Simulation summary

compound & case & theory & remark & result \\
\hline
Re–Au pair (neutral atoms, isolated) & different orbitals for different spins, lowest state found & scalar-relativistic r2SCAN & - & twice the total spin projection (2S_z) at 1.6 Å 4; twice the total spin projection (2S_z) at 1.8 Å 4; twice the total spin projection (2S_z) at 2 Å 6; twice the total spin projection (2S_z) at 2.2 Å 6; twice the total spin projection (2S_z) at 2.4 Å 6 \\
SiCl2CH3 on the Si/Ti-terminated (0001) surface of Ti5Si3 & - & rev-vdW-DF2 & this method missed its lab check; the program warned about an electronic state & formation energy (gas-phase reference states: CH4, SiH4, HCl, H2) -4.01 eV \\
amorphous In-Ga-Zn oxide (In:Ga:Zn = 2:1:1) & O atom (bonded to 4 In; 3.88 Å from the defect) at interstitial H (charge -1; as a hydroxyl; nearest metals In at 2.5 Å, Zn at 2.5 Å, In at 2.6 Å, In at 2.6 Å and Zn at 2.7 Å) & LAK on r2SCAN geometries & such values missed their lab check; a learned potential made the glass; metals trap two of the electrons, and in HSE06 such forms are almost never as stable as charge +1 & C_Q(¹⁷O) -1.83 MHz \\
hydroxylated α-Al2O3(0001) surface with 15.3 bridging OH groups per nm² & Cl atom (in BCl; bonded to B) of the adsorbed product of the step O-H* + O-BCl2* → (O)2BCl* + HCl (earlier: BCl3 binds at O-H and loses Cl as HCl), 0.73 nm⁻² coverage & HSE06 ΔSCF on r2SCAN+rVV10 geometries & not checked against measurements; the product may have lower forms & ΔBE(Cl 2p3/2) vs. Cl bonded to B in BCl3(g) -2.85 eV \\
amorphous InGaZnO4 with a low mass density of 5.24 g cm⁻³ & O atom (bonded to 1 In, 1 Ga and 2 Zn; 2.93 Å from the defect) at interstitial H (charge +1; as a hydroxyl; nearest metals Zn at 2.4 Å, In at 2.6 Å, In at 2.9 Å, In at 3.1 Å and Ga at 3.2 Å) & r²SCAN & not checked against measurements; a learned potential made the glass; without the cell's charged background, about 0.2 eV higher per unit of positive charge; with the core hole its sign may differ & O 1s XPS binding energy shift (initial-state approximation) referenced to the mean of all O sites in the defect-free film 0.14 eV; initial-state O 1s core-level binding energy shift relative to the same atom in the defect-free structure 0.11 eV \\
SiHCl3 adsorbed on Si-terminated C54-TiSi2(111) & - & detailed balance with unit sticking on optB88-vdW//rev-vdW-DF2 & the same calculation in rev-vdW-DF2 missed its lab check on binding energies; an adsorbed state has a lower form, perhaps behind a barrier; a pose with a barely broken bond is lower; some starts fell apart, so it may be short-lived & log10(kd/s⁻¹) for desorption at 200 °C 11.4; log10(kd/s⁻¹) for desorption at 300 °C 12.1; log10(kd/s⁻¹) for desorption at 400 °C 12.6 \\
layer of F adatoms on Si-terminated RhSi (011) (MnP-type, axes b < a < c) & slab cell with a surface area of 1.58 nm² & RPBE//rev-vdW-DF2 & not checked against measurements; the surface itself rearranges; may be far too high, as forms that rebuild the surface were set aside & average formation energy per adsorbed species at 12.6 per square nanometre, relative to F2 in the gas phase -3.31 eV; average formation energy per adsorbed species at 17.7 per square nanometre, relative to F2 in the gas phase -3.03 eV; average formation energy per adsorbed species at 18.9 per square nanometre, relative to F2 in the gas phase -2.96 eV \\
free-standing wurtzite (P6_3mc) AlN(0001) slab with 10 cation layers & 2×2 cell, with 1 × (N³⁻ added on the positive face and N³⁻ taken off on the negative face) per 33 Å² cell & r2SCAN+rVV10 & not checked against measurements & surface stress component parallel to the 6.20 Å lattice vector (positive = tensile) -0.84 N/m; surface stress f⊥ (perpendicular to the 6.20 Å cell edge, positive for tension) -0.84 N/m; magnitude of the surface shear stress along the 6.20 Å cell edge 0.00 N/m \\